orthorhombic Al6ZnMgEu2 (C222), under biaxial strain of +1.5% in the (100) plane / HISS / magnetic moment 1.41 Bohr magnetons per atom
orthorhombic ZnNiPt2 (Pmmm), ferromagnetically ordered / LAK / magnetic moment 0.35 Bohr magnetons per atom
orthorhombic Ni2Co3Mn3 (Immm), under biaxial strain of +3% in the (100) plane / HSE12s / magnetic moment 2.27 Bohr magnetons per atom
cubic NpAs (Fm-3m) / DFT-HSE06 / magnetic moment 1.91 Bohr magnetons per atom